Calculated properties

[CrO₂(C₂O₄)(H₂O)] (solvent: water) (distorted trigonal bipyramidal, singlet, ligand bound by 2 carboxyl O; ligand, in any protonation state: oxalate) was studied in ωB97M-V/SMD//B3LYP-D4 with no outer waters, where its lowest Wiberg bond order from Cr to the ligand's carboxyl O equals 0.50, its highest Wiberg bond order from Cr to the ligand's carboxyl O equals 0.57, its lowest Wiberg bond order from Cr to oxo equals 1.93, its highest Wiberg bond order from Cr to oxo equals 1.94 and its Wiberg bond order from Cr to water equals 0.33.